Calculated properties

When amorphous Sn58Ga35In7 oxide is calculated with r2SCAN+rVV10 (remark: a learned potential made the glass), the material density is 6.190 g/cm³, the Young's modulus of elasticity is 130 GPa, the mean coordination of the cations is 5.41, the bond length averaged over all bonds is 2.023 Å and the E_form is -1.82 eV atom⁻¹. When amorphous (HfO2)0.702(La2O3)0.19(SrO)0.107 is calculated with r2SCAN+rVV10 (remark: a learned potential made the glass), the material density is 7.799 g/cm³, the Young's modulus of elasticity is 109 GPa, the mean coordination of the cations is 6.55, the bond length averaged over all bonds is 2.290 Å and the E_form is -3.73 eV atom⁻¹.